Compound  Symmetry  System  Theory  KE(defect Si)/KE(mode)  KE(O)/KE(mode) for O at 1.66 Å from defect Si (higher ratio of 2 such atoms)  Fraction of the mode's kinetic energy on an O atom 1.66 Å from the defect's Si (smaller fraction of 2 such atoms)
InGaZnO₄  P2/m  Si on the Ga site, Ga and Zn ordered in rows, charge +1, Cs symmetry, local vibrational mode: the 2nd highest of 4  r2SCAN  0.44  0.25  0.25